crystal; case; method; remark; energy cost of removal at the easiest site found, with any ligands abstracted from the surface [eV]
Si(100)-(2×1) passivated with one H per dimer atom, in which 3.4 H/nm² have been swapped for F; removal of one surface atom as SiF2(g), 1.18 nm² surface cell; RPBE//r²SCAN+rVV10; "not checked against measurements; an upper bound"; 4.30